{"formula": "Sc2PCl2", "sg": "P-3m1", "xc": "r2SCAN", "volume [Å^3/atom]": 22.0}
{"formula": "RhW23N48", "sg": "C222", "xc": "r2SCAN", "remark": "the magnetic order is undecided", "largest atom-resolved magnetic moment [Bohr magnetons]": 0.19, "μ_0M_s [T]": 0.01, "unsigned degree of spin polarisation at EF [%]": 76, "energy advantage of parallel spin alignment over the best alternative arrangement [meV per magnetic atom]": 0.0}